First-principles data

Within r2SCAN, Cu-doped Σ13 (510)[001] symmetric tilt grain boundary in bcc Mo (1 solute atom per 0.76 nm²) (remark: this method missed its lab check) is found to have an impurity segregation energy from substitutional solution in bulk molybdenum, energetically most favourable site (negative if bound) of -1.02 eV.